DFT results

At the DFT (LDA) level, a neutral Al-on-N antisite (next to 6 Al) in GaAl2N3 (space group P-3m1) (24-atom cell) (remark: doubtful: the moment doesn't fit the electron count, so bands are partly filled on this k-mesh) shows a net spin moment of the cell of 0.623 μB and a largest spin moment on one atom of 0.122 μB.
According to DFT-PBEsol, a neutral lead vacancy in BaPbO3 (space group Imma, #74) (30 atoms per supercell) has a net spin moment of the cell of 4 μB and a largest spin moment on one atom of 0.466 μB.